Within HSE06+D3(BJ), ZrAg2Cl6 (R-3) is found to have a calculated smallest direct gap of 4.238 eV, a direction-averaged hole mass m_h (harmonic mean) of 4.291 m₀, a polycrystalline shear modulus in the Voigt-Reuss-Hill approximation of 6.72 GPa, a Young's modulus (Voigt–Reuss–Hill average) of 18.35 GPa, a c11 of 32.72 GPa and a c12 of 22.92 GPa.
Within vdW-DF-C09, AgLi4I5 (R3m) is found to have a calculated smallest direct gap of 2.699 eV.
ordered Zr0.25Ti0.75Ag (P4mm) was studied in DFT-PBEsol, where its ΔH_f equals -0.08 eV atom⁻¹.
Mn2MgSe2Te (Imm2) (cell parameters taken from MgZn2Se2Te) was studied in DFT-PBEsol (remark: without LO-TO splitting), where its highest-frequency Γ mode without LO–TO splitting equals 300 cm^-1.
CuBa2LiP2 (P-6m2) was studied in DFT-PBEsol, where its compression modulus equals 53 GPa.
Within HSE06+D3(BJ), Sc3AsS2Se4 (Cm) is found to have a wavenumber of the lowest-lying optical phonon at the Brillouin zone centre (negative if imaginary) of 71.51 cm^-1.
Within DFT-HSE06, AuPd3 (Pmm2) is found to have a calculated E_gap of 0.00 eV.
Within DFT-PBEsol, ZnMo3 (Pm-3n) is found to have a room-temperature resistivity of 77.4 μΩ-cm.
Within DFT-PBEsol, In2RhPd (P4/mmm) is found to have a wavenumber of the lowest-lying optical phonon at the Brillouin zone centre (negative if imaginary) of 92.47 cm^-1, an e-ph resistivity at 300 K (I ∥ ab) of 17.62 μΩ-cm, a phonon-limited electrical resistivity ρ_c at 300 K of 11.59 μΩ-cm, a dimensionless electron–phonon coupling λ_el-ph of 0.536 and an electronic mean free path ℓ at 300 K of 10.99 nm.
Within TPSS, ordered AlAs0.25Sb0.75 (Pmm2) is found to have a ΔH_f of -0.20 eV atom⁻¹.
FeCo2Pb (Fm-3m) was studied in DFT-r2SCAN, where its atomic volume equals 14.0 A^3/atom.
Within rVV10, VSTe (R-3m) (remark: doubtful) is found to have a net magnetic moment μ of 0.38 μ_B/atom.